Simulation summary

* amorphous Sn–Ge–As–Se (6 at.% Sn, 15 at.% Ge, 13 at.% As and 66 at.% Se): r2SCAN with HSE06's shift (remark: a learned potential made the glass) real part of the refractive index at 1550 nm 2.582
* amorphous GeSe (atomic ratio Ge:Se = 50:50): r2SCAN with HSE06's shift (remark: a learned potential made the glass) real part of the refractive index at 1550 nm 3.553
* amorphous Ge–As–Sb–Te (5 at.% Ge, 45 at.% As, 20 at.% Sb and 30 at.% Te): r2SCAN with HSE06's shift (remark: a learned potential made the glass) real part of the refractive index at 1550 nm 4.718
* amorphous Ge–Te–Se–S (40 at.% Ge, 10 at.% Te, 5 at.% Se and 45 at.% S): r2SCAN with HSE06's shift (remark: a learned potential made the glass) real part of the refractive index at 1550 nm 2.716
* amorphous Ge50Ga20S30: r2SCAN with HSE06's shift (remark: a learned potential made the glass) real part of the refractive index at 1550 nm 3.978
* amorphous As–P–Te (50 at.% As, 8 at.% P and 42 at.% Te): r2SCAN with HSE06's shift (remark: a learned potential made the glass) real part of the refractive index at 1550 nm 4.627
* amorphous Ge–Te–Se (20 at.% Ge, 45 at.% Te and 35 at.% Se): r2SCAN with HSE06's shift (remark: a learned potential made the glass) real part of the refractive index at 1550 nm 3.344
* amorphous Sb36As19P15Te30: r2SCAN with HSE06's shift (remark: a learned potential made the glass) real part of the refractive index at 1550 nm 5.205
* amorphous As–Te–Se (5 at.% As, 13 at.% Te and 82 at.% Se): r2SCAN with HSE06's shift (remark: a learned potential made the glass) real part of the refractive index at 1550 nm 3.007
* amorphous In–As–Te (11 at.% In, 50 at.% As and 39 at.% Te): r2SCAN with HSE06's shift (remark: a learned potential made the glass) real part of the refractive index at 1550 nm 4.240